First-principles data

Cl6LiRe (C2/m)
functional: r2SCAN+rVV10
quadrupole coupling size (Re): 1035 MHz
highest NQR line (Re): 301 MHz